DFT results

When a neutral As-on-Pd antisite in BaPd2As2 (P4/mmm) (30-atom cell) is calculated with r2SCAN meta-GGA, the electronic density of states near the Fermi level (within about 0.4 eV) is 0.350 states/eV per atom.